First-principles data

Compound, Symmetry, System, Theory, Remark, Result
monoclinic NaOH, P21/m, "(010) surface, 10.1 Å film", r²SCAN, -, electron affinity (EA) 1.12 eV
GeSi2N4, #6, -, GGA-PBEsol, -, average electronic part of the relative permittivity 4.577
LiCaHSiO4, #4, -, MACE-MPA-0+D3(BJ) (machine-learned potential), -, Debye temperature (elastic) 655.4 K
Sb4SeSTe4, -, sheet, rSCAN, doubtful, ionization potential 5.75 eV